Computed values

Calculations on non-crystalline hafnium niobium oxide (Nb/(Hf+Nb) = 0.08) with r²SCAN+rVV10 (remark: a learned potential made the glass) yield an average Born dynamical charge of hafnium of 5.08 e, an average Born dynamical charge of niobium of 5.62 e and an average Born dynamical charge of oxygen of -2.52 e.